Simulation summary

HfZrO4 (space group Pc), W on Hf's site next to interstitial H, polar orthorhombic phase, Hf and Zr in alternate (001) planes, charge -2, spin 1/2, about C1 symmetry, nucleus: Zr with 7 O at 2.03 to 2.35 Å, 3.76 Å from the atom with the most spin
functional: hybrid DFT (HSE06)
spin density integrated over the atom's Voronoi cell: 0.005 electrons
site-projected net spin of s character (PAW sphere): 0.001 electrons
Nd↑ − Nd↓ in the atom's PAW sphere: 0.004 electrons

monoclinic hafnium(IV) oxide, aluminum–titanium defect pair (AlHf–TiHf), charge 0, spin 1/2, about C1 symmetry, nucleus: Ti with 7 O at 1.89 to 2.31 Å, part of the defect, 2.24 Å from the atom with the most spin
functional: hybrid DFT (HSE06)
remark: a lower, rearranged state exists
spin density integrated over the atom's Voronoi cell: -0.021 electrons
site-projected net spin of s character (PAW sphere): -0.001 electrons
PAW-sphere p spin population of the atom: -0.002 electrons
Nd↑ − Nd↓ in the atom's PAW sphere: -0.019 electrons

4H-carborundum, boron–silicon defect pair (BC–SiC), 4H polytype, charge 0, spin 1/2, on the quasi-cubic site of C and the quasi-cubic site of C, about C1 symmetry, nucleus: Si with 4 Si at 2.16 to 2.20 Å, part of the defect, 2.95 Å from the atom with the most spin
functional: PBEsol on HSE06 geometries
spin density integrated over the atom's Voronoi cell: 0.164 electrons

GaP (gallium monophosphide), cadmium–cadmium defect pair (CdGa–CdGa), charge -1, spin 1/2, about C2v symmetry, nucleus: Ga with 4 P at 2.30 to 2.37 Å, 2.3 Å from the atom with the most spin, mean of 2 alike
functional: hybrid DFT (HSE06)
spin density integrated over the atom's Voronoi cell: -0.001 electrons
site-projected net spin of s character (PAW sphere): -0.003 electrons
PAW-sphere p spin population of the atom: -0.008 electrons
Nd↑ − Nd↓ in the atom's PAW sphere: 0.008 electrons

α-quartz SiO2 (space group P3221), Mg on Si's site next to interstitial Cu, charge +2, spin 3/2, about C1 symmetry, nucleus: Cu with 3 O at 1.85 to 1.94 Å, part of the defect, 3.95 Å from the atom with the most spin
functional: hybrid DFT (HSE06)
spin density integrated over the atom's Voronoi cell: 0.769 electrons
site-projected net spin of s character (PAW sphere): 0.011 electrons
PAW-sphere p spin population of the atom: 0.008 electrons
Nd↑ − Nd↓ in the atom's PAW sphere: 0.742 electrons

diamond cubic Si (space group Fd-3m), Bi on Si's site next to a vacancy of Si, charge 0, spin 1/2, about Cs symmetry, nucleus: Si with 4 Si at 2.36 Å, 3.84 Å from the atom with the most spin, mean of 2 alike
functional: hybrid DFT (HSE06)
remark: the ground state is unsure; may be spin-contaminated
spin density integrated over the atom's Voronoi cell: 0.033 electrons
site-projected net spin of s character (PAW sphere): 0.003 electrons
PAW-sphere p spin population of the atom: 0.012 electrons
Nd↑ − Nd↓ in the atom's PAW sphere: 0.001 electrons

hafnon (hafnium(IV) silicate), fluorine–fluorine defect pair (FO–FO), charge +1, spin 1/2, about C2 symmetry, nucleus: F with 1 Si at 1.79 Å and 2 Hf at 2.22 to 2.35 Å, part of the defect, 1.79 Å from the atom with the most spin, mean of 2 alike
functional: r2SCAN on HSE06 geometries
remark: this charge is never the stable one
spin density integrated over the atom's Voronoi cell: 0.109 electrons

α-quartz germanium(IV) oxide (space group P3₁21, #152), hafnium–silicon defect pair (HfGe–SiGe), charge +1, spin 1/2, about C1 symmetry, nucleus: Si with 4 O at 1.59 to 1.69 Å, part of the defect, 1.69 Å from the atom with the most spin
functional: PBEsol on HSE06 geometries
remark: HSE06, which gave the structure, may spread the hole too far
spin density integrated over the atom's Voronoi cell: -0.009 electrons

C-type yttrium sesquioxide, germanium–vacancy defect pair (GeY–VY), charge -1, spin 1/2, on the Y site with 6 O at a mean 2.28 Å and the Y site with 6 O at a mean 2.28 Å, about C1 symmetry, nucleus: Y with 6 O at 2.20 to 2.49 Å, 2.21 Å from the atom with the most spin
functional: r2SCAN on HSE06 geometries
remark: this charge is never the stable one
spin density integrated over the atom's Voronoi cell: -0.013 electrons

rutile SnO2 (space group P42/mnm), Ca on Sn's site, charge 0, spin 1, about C2v symmetry, nucleus: Sn with 6 O at 1.99 to 2.08 Å, 4.78 Å from the atom with the most spin, mean of 2 alike
functional: hybrid DFT (HSE06)
spin density integrated over the atom's Voronoi cell: 0.000 electrons

hexagonal lanthanum sesquioxide, chromium atom occupying a lanthanum lattice site (CrLa), charge -1, spin 2, about C1 symmetry, nucleus: La with 7 O at 2.34 to 2.80 Å, 4.03 Å from the atom with the most spin
functional: DD-PBE0 on HSE06 geometries
spin density integrated over the atom's Voronoi cell: 0.004 electrons

AlN (aluminium nitride), gallium–hydrogen defect pair (Ga_{Al}–Hᵢ), charge 0, spin 1/2, about Cs symmetry, nucleus: Ga with 4 N at 1.94 to 1.95 Å, part of the defect, 2.46 Å from the atom with the most spin
functional: r2SCAN on HSE06 geometries
remark: this charge is never the stable one
spin density integrated over the atom's Voronoi cell: 0.000 electrons

zinc-blende SiGe, niobium atom occupying a silicon lattice site (NbSi), an ordered alloy, charge -1, spin 1, about Td symmetry, nucleus: Si with 4 Ge at 2.40 Å, 6.79 Å from the atom with the most spin, mean of 12 alike, the lower in isotropic coupling's size of 2 such
functional: DD-PBE0 on HSE06 geometries
spin density integrated over the atom's Voronoi cell: 0.001 electrons

β-Ga2O3 (space group C2/m), Tc on Ga's site, charge +1, spin 3/2, on the Ga site with 6 O at a mean 2.00 Å, about Cs symmetry, nucleus: Tc with 6 O at 1.97 to 2.05 Å, part of the defect and with the most spin
functional: PBEsol on HSE06 geometries
spin density integrated over the atom's Voronoi cell: 2.251 electrons

C (carbon) (space group Fd3̄m, #227), boron–boron defect pair (BC–BC), charge -1, spin 1/2, about D3d symmetry, nucleus: C with 4 C at 1.53 to 1.55 Å, 2.54 Å from the atom with the most spin, mean of 12 alike
functional: r2SCAN on HSE06 geometries
spin density integrated over the atom's Voronoi cell: 0.002 electrons